Calculated properties

compound & system & method & remark & quadrupole coupling C_Q of ¹⁷O [MHz] \\
\hline
amorphous InGaZnO4 & O atom (bonded to 2 In and 1 Zn; 1.82 Å from the defect) at interstitial H (charge -1; as a hydroxyl; nearest metals Ga at 2.5 Å, In at 2.6 Å, Zn at 2.8 Å, Zn at 2.9 Å and In at 3.1 Å) & LAK on r²SCAN geometries & such values missed their lab check; a learned potential made the glass; it may ionize in a larger cell; metals trap two of the electrons, and in HSE06 such forms are almost never as stable as charge +1 & 3.23 \\